Calculated properties

thermal ALD of Rh on Rh(211) from [RhCl(CO)2]2, then O2, then H2, doses: 10 Pa for 2 s then 100 Pa for 10 s then 100 Pa for 10 s, with 5 s purges
functional: a mean-field microkinetic model on rev-vdW-DF2 (worse than guessing on published processes)
remark: this model missed its lab check; every site acts as a step edge in the model; the model has no sink for the precursor's carbon, so any that stays limits growth; unlimited, CVD-like growth from an endless supply of gas
net number of Rh atoms deposited per unit area per cycle at 300 °C: 110 atoms/nm²
net number of Rh atoms deposited per unit area per cycle at 400 °C: 3200 atoms/nm²